Simulation summary

Task: estimate the HSE06 result for N on O's site next to a vacancy of O in InGaZnO4 in P2/m (an ordered alloy).
Answer: metastable E(+3/+2) - E_VBM 0.42 eV, metastable E_CBM - E(+3/+2) 2.57 eV, metastable E(+1/0) - E_VBM 2.97 eV, metastable E_CBM - E(+1/0) 0.02 eV, metastable E(0/-1) - E_VBM 2.76 eV and metastable E_CBM - E(0/-1) 0.22 eV

Task: estimate the r2SCAN with HSE06 band edges result for a substitutional europium impurity at the strontium site (EuSr) in SrTiO3 in R-3c, rhombohedral (in the growth that favours it most) (remark: By its imaginary polar vibration the perfect crystal would distort at 0 K, and these numbers are for the undistorted form).
Answer: defect formation energy at mid-gap -0.56 eV

Q: What does r²SCAN give for In on Si's site next to P on Si's site in diamond cubic Si in Fd-3m?
A: The pair binding energy (In_Si′ + P_Si^{•} → (In_Si-P_Si)^{×}, positive if bound) is 0.86 eV.

Q: What does r2SCAN+U give for Rb2KFeF6 (110) in Fm-3m, cubic (2 F termination above Rb2KFeF2, from the bulk band edges)?
A: The ionization potential is 7.19 eV.

Task: estimate the r2SCAN+rVV10 with HSE06 band edges result for a missing sulfur atom (VS) in CdI2-type HfS2 (in the growth that favours it most) (remark: further charges may be stable).
Answer: ΔE_f(q = +2) with the Fermi energy at the VBM -0.50 eV and ΔE_f(q = +1) with the Fermi energy at the VBM 0.98 eV

Task: estimate the HSE06 result for N on O's site next to interstitial H in θ-Al2O3 in C2/m.
Answer: pair binding energy (N_O^{•} + H_i^{•} → (N_O-H_i)^{••}, positive if bound) -0.30 eV, pair binding energy (N_O′ + H_i^{•} → (N_O-H_i)^{×}, positive if bound) 2.14 eV and pair binding energy (N_O′ + H_i′ → (N_O-H_i)′′, positive if bound) -0.78 eV

Task: estimate the r²SCAN result for the (110) surface of CuCr2O4 in I41/amd (ending in 2 O over 2 Cr, from the bulk band edges).
Answer: electron affinity χ 4.96 eV

Task: estimate the HSE06 result for SnP2Se6 in R3, rhombohedral.
Answer: calculated band gap energy E_g of the free-standing monolayer 1.60 eV

Q: What does HSE06 give for the (110) surface of titanite-type CaGe2O5 in C2/c (ending in O over CaGeO, from the bulk band edges)?
A: The electron affinity χ is 4.02 eV.

Task: estimate the r2SCAN+rVV10 with HSE06 band edges result for a substitutional fluorine impurity at the tellurium site (FTe) in Al2TeSe2 in I41md, tetragonal (in the growth that favours it most).
Answer: defect formation energy at mid-gap 2.19 eV

Q: What does r²SCAN give for CsCl-type MnRh (110) (MnRh termination above MnRh)?
A: The m_loc of the uppermost Mn sites is 4.09 μ_B.

Task: estimate the HSE06 result for Ag on Zn's site next to Sn on Zn's site in wurtzite ZnO in P63mc (remark: at or just beyond a band edge in HSE06).
Answer: E(+1/0) - E_VBM 2.71 eV and E_CBM - E(+1/0) -0.18 eV

Task: estimate the r2SCAN with HSE06 band edges result for a missing barium atom (VBa) in double perovskite Ba2YSbO6 (remark: further charges may be stable).
Answer: E(-1/-2) - E_VBM 0.79 eV and E_CBM - E(-1/-2) 4.93 eV

Task: estimate the r²SCAN result for the (001) surface of BaMg2Sn2 in P4/nmm (ending in half a plane of Ba over Sn, 2 Mg, Sn and Ba).
Answer: vacuum work function 2.86 eV

Task: estimate the r2SCAN+rVV10 result for the (001) surface of In4Sb3Se in I-42m (ending in half a plane of In over SbSe and, on the other side, ending in half a plane of In over 2 Sb).
Answer: mean specific surface energy 0.51 J/m² and mean direction-averaged surface stress (tensile positive) 1.1 N/m

Q: What does r²SCAN give for a neutral Be vacancy in ZnBe3O4 in I-42m (site 2b at 0 0 0.5, Be-rich)?
A: The energy of formation with atoms fixed at their unrelaxed positions is 9.32 eV and the change in net magnetic moment is 2 μ_B.

Task: estimate the r2SCAN+rVV10 result for K3Os(SO2)(CN)4·H2O (010) in P-1, triclinic (ONH termination above H).
Answer: mean of the two principal surface stresses (tension positive) 0.1 N/m

Q: What does r2SCAN+rVV10 with HSE06 band edges give for a missing selenium atom (VSe) in α-GeSe?
A: The E(+2/0) - E_VBM is 0.40 eV and the E_CBM - E(+2/0) is 0.96 eV.

Task: estimate the HSE06 result for sulfur on the cadmium site (SCd) in CdZnS2 in Pna21, orthorhombic.
Answer: E(-1/-2) - E_VBM 1.87 eV and E_CBM - E(-1/-2) 0.82 eV

Q: What does HSE06 give for the (110) surface of CaScO(BO3) in Pnma (ending in half a plane of O over B, from the bulk band edges)?
A: The ionization potential is 6.55 eV.

Task: estimate the HSE06 result for Sb on Al's site in Sr3AlSb3 in Cmce.
Answer: E(-1/-2) - E_VBM 1.00 eV and E_CBM - E(-1/-2) 0.03 eV

Q: What does HSE06 give for a substitutional nitrogen impurity at the selenium site (NSe) in BaYCuSe3 in Cmcm, orthorhombic (site 4c at 0 0.93 0.25) (remark: further charges may be stable)?
A: The E(0/-1) - E_VBM is 0.32 eV and the E_CBM - E(0/-1) is 1.46 eV.

Q: What does PBE0 give for Mg on Si's site next to interstitial O in beta-Si3N4 in P63/m (remark: Mg_Si–O_i(0) can rearrange into a lower defect; Mg_Si–O_i can rearrange into a lower defect)?
A: The pair binding energy (Mg_Si^{×} + O_i^{×} → (Mg_Si-O_i)^{×}, positive if bound) is 1.39 eV.

Q: What does r²SCAN give for the (001) surface of Cr3GeC in Cmcm (ending in CrGe over Cr)?
A: The vacuum work function is 4.35 eV.

Q: What does r²SCAN give for rhombohedral LaGaO3 (10-11) in R-3c, rhombohedral (a half-occupied layer of LaO termination above O)?
A: The surface energy σ is 1.49 J/m².

Q: What does r²SCAN give for MgPd3Al2 (100) in P4/mmm, tetragonal (MgAl2 termination above 3 Pd and, on the other side, 3 Pd termination above MgAl2)?
A: The mean specific surface energy is 1.85 J/m² and the mean direction-averaged surface stress (tensile positive) is 1.5 N/m.

Task: estimate the HSE06 result for aluminum on the zinc site (AlZn) in ZnAlSbTe in R3m, rhombohedral.
Answer: E(+1/-1) - E_VBM 1.85 eV and E_CBM - E(+1/-1) 0.20 eV

Q: What does HSE06 give for a missing silver atom (VAg) in keutschite (AgCu2AsS4)?
A: The E(0/-1) - E_VBM is 0.04 eV and the E_CBM - E(0/-1) is 1.16 eV.

Task: estimate the r2SCAN+U result for the (001) surface of γ-MnO2 in C2/m (ending in O over Mn, from the bulk band edges).
Answer: ionization potential 7.78 eV

Q: What does r2SCAN with HSE06 band edges give for a missing silver atom (VAg) in AgZn2GaSe4 in I-42m, tetragonal (in the growth that favours it most)?
A: The ΔE_f(q = +1) with the Fermi energy at the VBM is 1.06 eV, the ΔE_f(q = 0) with the Fermi energy at the VBM is 1.04 eV and the ΔE_f(q = -1) with the Fermi energy at the VBM is 1.10 eV.

Task: estimate the r2SCAN with HSE06 band edges result for a substitutional chlorine impurity at the oxygen site (ClO) in kyanite-type Al2GeO5 in P-1, triclinic (site 2i at 0.05 0.29 0.06, in the growth that favours it most).
Answer: defect formation energy at mid-gap 2.62 eV

Q: What does r2SCAN+rVV10 give for a neutral Se vacancy in Nd4PmTm3Se8 in R-3m (site 18h at 0.16 0.84 0.09, Se-rich)?
A: The ΔE_f is 4.44 eV.